DFT results

With RPBE//rev-vdW-DF2, we obtain for beta-nickel monoaluminide an enthalpy of formation at 298 K (harmonic approximation) of -0.634 eV/atom.
Calculations on the polar dissociation of an isolated C2H5I molecule by electron impact to isomerized CH2ICH2⁺ and H⁻ (parent molecule: iodoethane) with PBE0-D3(BJ)//ωB97X-D3(BJ) (remark: not checked against measurements) yield a thermochemical threshold at 0 K of 10.71 eV.
Calculations on a Si monovacancy in the vicinity of the Si0.75Ge0.25(001)/SiO2 interface with Si0.75Ge0.25 biaxially strained to the Si lattice parameter (at a depth of 0.6 Å in the Si0.75Ge0.25 from interface 2, with 2 O + 2 Si as nearest neighbors) with DFT-HSE06 (remark: one site in one model; one charge is only metastable; includes a wider rearrangement of the stack; not converged with the cell's size; this method missed its lab check) yield a (0/-1) charge transition level above the VBM of amorphous SiO2 of 5.99 eV, a depth of the (0/-1) defect level below the conduction band edge of amorphous SiO2 of 1.48 eV, an energy of the 0/-2 transition level relative to the valence-band edge of Si0.75Ge0.25 of 1.18 eV, an Ec − E(0/-2), Si0.75Ge0.25 of -0.27 eV, a (0/-2) charge transition level above the VBM of amorphous SiO2 of 5.57 eV and a depth of the (0/-2) defect level below the conduction band edge of amorphous SiO2 of 1.91 eV.
Calculations on HfCl4 adsorbed on a full inhibitor layer of pyrrole (bound by pyrrole → C4H4N* + ½ H2; 4.0 per nm²), less one molecule per cell, on bare Cu(111) (1.48 nm² cell) with rev-vdW-DF2//r2SCAN+rVV10 (remark: not checked against measurements; the inhibitors move aside, over an unknown barrier) yield a molecular adsorption energy, E(surface + molecule) − E(surface) − E(molecule) of -1.68 eV.
With binary-encounter-Bethe (BEB) theory on Hartree-Fock orbitals with an ωB97M-V threshold, we obtain for gaseous Htfac (name: trifluoroacetylacetone (enol)) (remark: not checked against measurements) a Maxwellian electron-impact ionization rate coefficient at Te = 2 eV of 1.4e-16 m³/s, a Maxwellian electron-impact ionization rate coefficient at Te = 3 eV of 1.3e-15 m³/s, a Maxwellian electron-impact ionization rate coefficient at Te = 5 eV of 1e-14 m³/s and a Maxwellian electron-impact ionization rate coefficient at Te = 10 eV of 6.7e-14 m³/s.
With RPBE//rev-vdW-DF2, we obtain for the dissociation of adsorbed NHN into adsorbed N2 and H on Mo(321) an energy barrier for the surface reaction from the adsorbed initial state of 0.68 eV.
With CCSD(T)//ωB97X-D3(BJ), we obtain for gas-phase negative ion formation via e⁻ + AlHI → AlH + I⁻ (remark: not checked against measurements) a thermochemical threshold at 0 K of -0.83 eV.
Calculations on HfCl4 adsorbed on a full inhibitor layer of butyltrihydroxysilane (bound by Si(nBu)(OH)3 + NH2* → SiC4H11O3* + NH3; 3.4 per nm²) on amorphous Si3N4 with 4.3 NH2 and 4.3 NH per nm² (1.16 nm² cell, gas at 10 Pa) with transition-state theory on optB88-vdW//r2SCAN+rVV10 (remark: not checked against measurements; it binds more strongly between the inhibitors; one patch of a glass that a learned potential made; rates may be too high at low temperature; the slab has a lower form; with estimated vibrations) yield a log10 θeq of the intact molecule at 250 °C, neglecting reactions of -4.8.